formula	symmetry	system	theory	remark	result
indium phosphide	-	interstitial vanadium diffusion, zinc-blende, charge state +2, unpaired electrons: 3	r²SCAN	-	migration barrier (in all three dimensions) 1.02 eV
YbPt$_2$Si$_2$	I4/mmm, no. 139	Yb vacancy ($\mathrm{V_{Yb}}$) diffusion, path: the easiest	r2SCAN on a learned potential's paths	-	migration barrier 3.17 eV
rocksalt yttrium nitride	Fm$\bar{3}$m, no. 225	Y vacancy ($\mathrm{V_{Y}}$) diffusion, ion charge: 3, path: the easiest	r2SCAN on a learned potential's paths	-	migration barrier 3.02 eV
Y2O3	Ia-3	Ta migration by the interstitial mechanism, bixbyite, charge +5	HSE	r2SCAN's barrier changed by -0.42 eV from the smaller supercell to the larger, so it may not be converged in the cell's size; In r2SCAN a form with the displaced host atom further from the guest, or the host further rearranged, lies up to 0.8 eV below the lowest compact form	migration barrier (in all three dimensions) 1.71 eV
silicon carbide	-	$\mathrm{Ta_{i}}$ diffusion, 4H, charge state 0, unpaired electrons: 1	CCSD(T) embedded in RPA+	The program warned of lost_moment; The region's orbitals weren't clearly set apart from the rest in both structures, so the two regions may not be alike; this method missed its lab check	migration barrier (within the (0 0 1) plane) 1.80 eV
Al2O3	C2/m	Ni migration by the interstitial mechanism, θ-phase, charge +2, unpaired electrons: 2	r²SCAN	-	migration barrier (along [0 1 0]) 0.58 eV; upper bound on the migration barrier (within the (2 0 -1) plane) 1.15 eV; upper bound on the migration barrier (in all three dimensions) 1.39 eV
In2O3	-	Ar migration by the interstitial mechanism, bixbyite, charge 0	RPA+ on HSE06's orbitals	r2SCAN's value in the smaller cell, where this and the later corrections are taken, differs from the larger cell's by 0.27 eV; this method missed its lab check	migration barrier (in all three dimensions) 2.52 eV
Ga2O3	-	Cu migration by the interstitial mechanism, β-phase, charge +1	RPA+ on HSE06's orbitals	this method missed its lab check	migration barrier (along [0 1 0]) 0.15 eV